First-principles data

r2SCAN meta-GGA predicts that Li4 Mg1 P2 [Pmm2] has a theoretical E_g of 1.74 eV.
DD-r2SCANH gives C1 Ca2 O4 [Pnma] a theoretical E_g of 8.90 eV.
DFT (PBE) predicts that Rh5 Y1 [P6/mmm] has a theoretical E_g of 0.00 eV. As measured, Rh5 Y1 (P6/mmm) has a band gap of 0 eV (a metal, no gap).
HSE06 hybrid DFT gives Ge1 Hf3 O8 [P2/c] a theoretical E_g of 6.04 eV.
r2SCAN meta-GGA gives A15 V₃Co a theoretical E_g of 0.00 eV.
GW (G₀W₀@r2SCAN) gives scheelite lutetium niobate [I4₁/a] a theoretical E_g of 5.85 eV.
DD-r2SCANH with spin-orbit coupling predicts that ordered Mg₀.₂₅Cd₀.₇₅Se [I4̄2m] has a theoretical E_g of 2.41 eV.
r2SCAN meta-GGA gives As1 Ce1 Rh1 [I4₁md] a theoretical E_g of 0.00 eV.
GW (G₀W₀@HSE06) gives rock salt magnesium selenide a theoretical E_g of 3.71 eV. Experiment gives MgSe (zinc blende, F-43m) a band gap of 4.05 eV (300 K).
GW (G₀W₀@r2SCAN) gives ordered In₀.₅Ga₀.₅Se [R3m] a theoretical E_g of 1.55 eV.
r2SCANh gives BaBe4O5 [C2] a theoretical E_g of 5.72 eV.
HSE06+D3 gives Be1 Cu2 I4 [I4̄] a theoretical E_g of 3.88 eV.
r2SCAN+U gives Ca2FeO3 [P-3m1] a theoretical E_g of 2.61 eV.
HSE06 hybrid DFT gives TbNbO4 [P2/c] (remark: 4f levels left out) a theoretical E_g of 5.28 eV.
r2SCAN+rVV10 predicts that Br2 Gd2 N1 [P3m1] has a theoretical E_g of 0.00 eV.
HSE06 hybrid DFT gives CuMg2AlSe4 [Pmn21] a theoretical E_g of 2.83 eV.
r2SCAN+D4 gives Cl3 H3 N1 P1 [Pmn2₁] a theoretical E_g of 3.55 eV.
r2SCAN meta-GGA gives Be2 N2 Na1 [I4/mcm] a theoretical E_g of 0.00 eV.
DFT (PBE) gives ZrMnP [P-62m] a theoretical E_g of 0.00 eV.
r2SCAN meta-GGA gives C1 Li5 N3 [Cm] a theoretical E_g of 2.72 eV.
HSE06 hybrid DFT predicts that LiYTiO4 [P4/nmm] has a theoretical E_g of 3.98 eV.
HSE06 hybrid DFT predicts that RhF6 [R-3] has a theoretical E_g of 2.78 eV.
HSE06 hybrid DFT gives Bi4 I2 Ru1 [I4/m] a theoretical E_g of 1.08 eV.
HSE06 hybrid DFT predicts that F5 H3 Na2 [Cm] has a theoretical E_g of 9.14 eV.
r2SCANh gives As3 Cl2 Cs1 O4 [P1] a theoretical E_g of 4.85 eV.
r2SCANh predicts that GeIrO4 [P-421m] has a theoretical E_g of 1.33 eV.
r2SCAN meta-GGA gives B1 Ni6 [Ccce] a theoretical E_g of 0.00 eV.
r2SCAN meta-GGA predicts that Ru1 Si3 Th2 [Imm2] has a theoretical E_g of 0.00 eV.
HSE06 hybrid DFT predicts that Ba3 N4 O1 Os1 [P6₃mc] has a theoretical E_g of 3.38 eV.
HSE06 hybrid DFT gives Au1 Cl3 Rb1 [C2/m] a theoretical E_g of 2.03 eV.
HSE06 hybrid DFT predicts that Be3 Hg1 Te4 [I4̄2m] has a theoretical E_g of 1.92 eV.
rev-vdW-DF2 gives Hf1 Li2 S3 [P2₁/m] a theoretical E_g of 1.32 eV.